When Li16Cu5Al11 (space group F-43m, no. 216) is calculated with r²SCAN, the formation energy is -0.20 eV/atom.
Measurements on Al2SiO5 (sillimanite, Pnma) find a formation enthalpy of -3.381 eV/atom (298 K). When Al2SiO5 (space group I41/amd, no. 141) is calculated with r²SCAN, the formation energy is -3.20 eV/atom.